DFT results

* LaYGaSn in Amm2: SCAN formation energy -0.8 eV per atom
* MgTiCu2 in P4/mmm: DFT-LDA formation energy -0.1 eV per atom